crystal & space group & system & theory & result \\
\hline
NbMo3S4Se4 & P-6m2 & Sb substituting for Mo (next to 3 S and 3 Se), 8.33% Sb & rVV10 & DOS within ~0.4 eV of EF 0.329 states/eV per atom \\
MoN & P31c & As substituting for Mo (site 1 of 2), 1 in 24 & MS1 & DOS within ~0.4 eV of EF 0.387 states/eV per atom \\
BaPdGa & P6₃/mmc, #194 & - & vdW-DF2 & DOS within ~0.4 eV of EF 0.834 states/eV per atom; arithmetic mean of the Voigt and Reuss shear moduli 6.24 GPa; Young's modulus E in the Hill approximation 17.75 GPa; elastic constant C11 53.08 GPa; elastic constant C12 47.48 GPa; elastic constant C13 27.40 GPa \\
Ca5Ga2Al & Fmmm & neutral Ca vacancy (14-fold site), 32-atom cell & r2SCAN & DOS within ~0.4 eV of EF 0.731 states/eV per atom \\